DFT results

According to r²SCAN ΔSCF, a Zn atom (neighbours O at 1.94, 1.97 and 2.03 Å; H at 1.72 Å; nearest metal Ga at 2.76 Å; 1.72 Å from the defect) at an O vacancy holding one H (charge +1; as H on metal; the missing O was bonded to 1 Ga and 3 Zn; nearest metals Zn at 1.9 Å, Zn at 1.9 Å, Ga at 2.0 Å, Zn at 2.4 Å and Zn at 3.7 Å) in amorphous Ga-Zn mixed oxide with a molar Ga-to-Zn ratio of 1:1 (remark: not checked against measurements; a learned potential made the glass; without the cell's charged background, about 0.2 eV higher per unit of positive charge) has a Zn 2p chemical shift in binding energy, referenced to the average of all Zn sites in the defect-free film of 0.68 eV.
According to RPBE on r²SCAN geometries, one impact of a neutral 25 eV N atom on bare Si(100), with buckled dimers (p(2×2)) (incident along the normal, on a line that passes 1.79 Å from Si at the top and 0.84 Å from Si 1.4 Å below the top, slab at 0 K, at the moment of the greatest force on the projectile) (remark: not checked against measurements; one trajectory, not a mean) has a system potential energy measured from that of the unperturbed target and the free projectile of 6.98 eV.
According to PBEsol ΔSCF on r²SCAN+rVV10 geometries, an O atom (bonded to 3 Ta of the surface) of reacted N2O (split into N2 (on Ta) and O (on Ta)) on bare Ta(110) surface (adsorbate coverage of 0.81 per nm²) (remark: not checked against measurements; other products may be lower) has a ΔBE(O 1s) vs. O bonded to N in N$_{2}$O(g) (adsorbate-free surface work function Φ added) of -6.09 eV.
According to r²SCAN ΔSCF on r²SCAN+rVV10 geometries, a surface Ga atom (bonded to 4 O, and to Cl of the adsorbate; 0.3 Å below the adsorbate-free surface's top heavy atom) beside reacted HfCl4 (split into Cl3Hf (on Ga and O) and Cl (on Ga)) on bare (010) face of beta-Ga$_{2}$O$_{3}$ (adsorbate coverage of 0.73 per nm²) (remark: its lab check passed, but had no case like this; the surface is metastable, as it has a lower form; its calibration, in a metal, may not carry over; other products may be lower) has a Ga 2p3/2 BE (vs. E$_{vac}$ of the adsorbate-free surface, one-point calibration to experiment) of 1123.25 eV.